First-principles data

Task: estimate the HSE06 result for Ba₂Sr₂Li₃AgAs₄ (Imm2, #44) (remark: doubtful: it includes the strain energy of another functional's geometry).
Answer: excess enthalpy over a mechanical mixture of Imm2 Ba₄Li₃AgAs₄ and Imm2 Sr₄Li₃AgAs₄ 7.919 meV atom⁻¹

Q: What does HSE06 give for BaSr₃Li₃AgAs₄ (Cm, #8) (remark: doubtful: it includes the strain energy of another functional's geometry)?
A: The excess enthalpy over a mechanical mixture of Imm2 Ba₄Li₃AgAs₄ and Imm2 Sr₄Li₃AgAs₄ is 3.980 meV atom⁻¹.